Calculated properties

Q: What does PBEsol on HSE06 geometries give for a substitutional N impurity at the O site next to a substitutional N impurity at the O site in monoclinic ZrO$_{2}$ (charge +2, spin 1, on the O site with 3 Zr at a mean 2.09 Å and the O site with 3 Zr at a mean 2.09 Å, about C1 symmetry, nucleus: Zr with 6 O at 2.08 to 2.26 Å and 1 N at 2.29 Å, 3.04 Å from the atom with the most spin) (remark: the ground state is unsure)?
A: The C$_{Q}$(⁹¹Zr) is -31.2 MHz and the ∫(ρ↑ − ρ↓) dV over the atom's Voronoi cell is 0.044 electrons.